{"compound": "Pb4Bi4Se5Te5", "space_group": "Pm", "system": "+1.6% biaxial strain in the (001) plane", "method": "GFN1-xTB (tight binding)", "volume [Å³/atom]": 28.4}
{"compound": "W2Co3Al", "space_group": "P4/mmm", "system": "on the lattice of Ti2Co3Al", "method": "r2SCAN meta-GGA", "magnetic moment [μB/atom]": 0.87}
{"compound": "pyrochlore-type indium disilicate", "method": "GAM", "electron effective mass [m_e]": 0.27}
{"compound": "Cu4GeSiTe6", "space_group": "Cm", "method": "r2SCAN+SOC", "density of states within about 0.4 eV of the Fermi level [states/eV per atom]": 0.189}